DFT results

* extra O atom at an interstitial site near the amorphous Al2O3/amorphous InGa3Zn2O8 interface, 2.2 Å from interface 1 inside amorphous InGa3Zn2O8, coordinated by 1 Al + 1 In + 1 Zn in the +2 charge state and by 2 Al + 1 Ga + 1 Zn in the -2 state: DFT-r2SCAN (remark: one site in one model; shallow levels aren't counted; includes a wider rearrangement of the stack; the defect moves or rebonds away from this site; its depth differs with its charge) equilibrium trap charge state with EF at Ev of a-InGa3Zn2O8 1 e, most stable charge state when EF lies at the CBM of a-InGa3Zn2O8 -2 e